## Al2GaNP2(11-20) (P3m1), 3.6 Å thick
MS2 results
ionization potential: 5.83 eV

## CoPd (P-6m2)
GGA-PBEsol results
volume: 12.8 Å³/atom